DFT results

Zr2SSe3 (space group P-3m1); r2SCAN+rVV10; formation energy from the elements: -1.6 eV/atom
Al1 As1 Ga5 Sb5 (space group P3m1, #156); DFT-HSE06; formation energy from the elements: -0.3 eV/atom
NaSrIrH6 (space group P3m1); r2SCAN+rVV10; formation energy from the elements: -0.6 eV/atom
AlSiCN (space group P3m1); DFT-r2SCAN; formation energy from the elements: -1.0 eV/atom
Ag1 F4 H2 K1 (space group I422, #97); PET-MAD-S 1.6 (machine-learned potential); formation energy from the elements: -1.9 eV/atom
Pt1 Ru1 Zn1 Zr1 (space group Pmmm, #47); rev-vdW-DF2; formation energy from the elements: -0.7 eV/atom
Cd2 Ge1 P4 Sn1 (space group I4̄, #82); DFT-r2SCAN; formation energy from the elements: -0.2 eV/atom
AgAl3As2Se2 (space group P-4m2); DFT (LDA); formation energy from the elements: -0.5 eV/atom
Bi1 In2 Sb1 Te6 (space group Pm, #6); r2SCAN+rVV10; formation energy from the elements: -0.3 eV/atom
Ca1 O2 S1 Sn1 (space group P4mm, #99); LAK; formation energy from the elements: -2.2 eV/atom
palladium(IV) oxide (space group P6₃mc, #186); DFT (LDA) (remark: doubtful: it includes the strain energy of another functional's geometry); formation energy from the elements: -0.7 eV/atom
Ag1 F8 Sc1 Sr2 (space group I4/mmm, #139); DFT-HSE06; formation energy from the elements: -3.6 eV/atom
Ag4 Sc1 Sr2 Y1 Zn2 (space group C222, #21); DFT-r2SCAN; formation energy from the elements: -0.2 eV/atom
Ca1 Ru1 Sn1 (space group P4/nmm, #129); DFT-PBEsol; formation energy from the elements: -0.4 eV/atom
Ca2 Ni2 Re1 (space group C2/m, #12); DFT-HSE06; formation energy from the elements: 0.3 eV/atom
Hf1 Ti1 Zn2 (space group P4mm, #99); DFT-HSE06; formation energy from the elements: -0.1 eV/atom
In2Al2As3Bi (space group Amm2); DFT (LDA); formation energy from the elements: -0.2 eV/atom
Ti8Pd (space group I4/mmm); DFT-r2SCAN; formation energy from the elements: -0.1 eV/atom
indium orthoniobate (space group F4̄3m, #216); DFT-PBEsol; formation energy from the elements: -2.1 eV/atom
Al1 P1 Si1 (space group R3m, #160); DFT (LDA) (remark: doubtful: it includes the strain energy of another functional's geometry); formation energy from the elements: -0.3 eV/atom
As1 Cu1 Pd1 Se1 (space group P4/nmm, #129); MACE-MPA-0 (machine-learned potential); formation energy from the elements: -0.1 eV/atom
Pb8S3Se4Te (space group R3m); DFT-PBEsol; formation energy from the elements: -0.5 eV/atom
Pb3 S3 Te1 Zn1 (space group R3m, #160); DFT-HSE06; formation energy from the elements: -0.5 eV/atom
Ge1 O12 Si2 Sn1 Sr4 (space group P1, #1); PBEsol+D3(BJ) (remark: doubtful: it includes the strain energy of another functional's geometry); formation energy from the elements: -2.7 eV/atom